First-principles data

Q: What does r2SCAN give for CsHSeO3 (space group P-1, No. 2)?
A: The distance to the next valence band is 0.50 eV.

Task: estimate the r²SCAN+rVV10 result for SrAgScTe3 (strontium silver scandium telluride) (space group Cmcm, No. 63).
Answer: distance to the next valence band 0.04 eV

Q: What does r²SCAN+rVV10 give for C10H14ClN5O4 (space group P21/m, No. 11)?
A: The distance to the next valence band is 0.00 eV.

Q: What does r²SCAN+rVV10 give for BiKrF7 (space group P21/c, No. 14)?
A: The distance to the next valence band is 0.00 eV.

Task: estimate the r²SCAN+rVV10 result for C6H5N3O (space group P21/c, No. 14).
Answer: distance to the next valence band 0.00 eV

Task: estimate the r²SCAN+rVV10 result for BaCuSiTe3 (space group Pc, No. 7).
Answer: distance to the next valence band 0.00 eV

Q: What does r2SCAN give for Sr3HfGe2O9 (space group P-3m1)?
A: The distance to the next valence band is 0.00 eV.

Task: estimate the r²SCAN+rVV10 result for SrSnSe3 (strontium tin selenide) (space group Pnma, No. 62).
Answer: distance to the next valence band 0.00 eV